DFT results

HfTiVN3 (I4mm), -1.2% biaxial strain in the (001) plane by MACE-MPA-0 (machine-learned potential) → atomic volume 10 Å3/atom